Calculated properties

Task: estimate the r²SCAN+D4 result for monoclinic aluminum telluride in P2_1/c.
Answer: formation energy -0.53 eV atom⁻¹
Measurements on Al2Te3 (phase not stated) find a formation enthalpy of -78 kcal/mol (298 K, combustion microbomb calorimetry).

Task: estimate the DFT (r2SCAN) result for Mn4NiTe2 in I4/mcm.
Answer: bulk modulus 56 GPa